Calculated properties

- fluorinated monoclinic HfO₂(001) surface with 7.6 bridging F atoms per nm², F atom (bonded to Cl; F-Cl 1.66 Å) of intact adsorbed ClF3, coverage 0.95 per nm²: r2SCAN ΔSCF on r2SCAN+rVV10 geometries (remark: not checked against measurements; one of several forms of this termination; the surface is metastable, as it has a lower form; at best metastable, as a reacted form is lower) initial-state part of the F 1s shift (relative to F bonded to Cl in gaseous ClF3, 1.71 Å from its heavy neighbour) 1.95 eV